{"formula": "diamond cubic Si", "case": "ruthenium interstitial (Ru(i)), charge 0, spin 1, about Td symmetry, nucleus: Si with 4 Si at 2.33 to 2.39 Å and 1 Ru at 2.44 Å, 2.44 Å from the atom with the most spin, mean of 4 alike", "xc": "r2SCAN on HSE06 geometries", "remark": "the isotropic part lacks core polarization", "²⁹Si a_iso [MHz]": -16.8, "²⁹Si dipolar hyperfine coupling T (A∥ = a_iso + 2T) [MHz]": 4.46}
{"formula": "sinoite (Si2ON2)", "case": "tungsten interstitial (W(i))", "xc": "DFT-r2SCAN", "remark": "this charge state isn't settled", "Q_Bader(W), q = +3 [e]": 1.81}